1. FeCo$_4$Sn$_5$ (space group P4/mmm, tetragonal): OFR2 density of states within about 0.2 eV of the Fermi level 0.398 states/eV per atom, spin polarisation near the Fermi level -17.15 %, largest spin moment on one atom 1.324 μB
2. Tl$_2$VI$_5$Br (space group I4mm, tetragonal): DFT (LDA) net moment 0.11 μB/atom
3. C$_6$H$_6$N$_2$O$_4$S (space group Cc, monoclinic): r2SCAN+D4 computed smallest direct gap 2.944 eV
4. BaCoO$_2$ (space group Cmme, orthorhombic): DFT-r2SCAN computed band gap 0.47 eV